{"formula": "Br₈CdCu₄Hg", "sg": "Amm2, orthorhombic", "xc": "GFN1-xTB (tight binding)", "bulk modulus K [GPa]": 16}